formula; space group; case; method; bulk resistivity at room temperature [μΩ·cm]
Ag1 Al2 Ca1 Zn1; Imm2; constrained to the SrAgZnAl2 lattice; DFT (r2SCAN); 20.0
Ag3 Ga1 La2; Cm; -; DFT (r2SCAN); 66.5